Q: What does r2SCAN give for hexagonal Pd3Cd (No. 194)?
A: The net moment is 0.00 μB/atom.

Task: estimate the r2SCAN+rVV10 result for cubic AgCd (No. 221).
Answer: net moment 0.00 μB/atom